Simulation summary

We ran HISS on the (110) TaMo2 surface (P4/mmm, tetragonal) (4.5 Å thin film) and found that its theoretical band gap is 0.00 eV.